1. ZrMn6Ga6 in Imm2: DFT-r2SCAN electrons per atom (filled shells, Ga 4p) 2.4, band centre from the Fermi level (filled shells, Ga 4p) -3.37 eV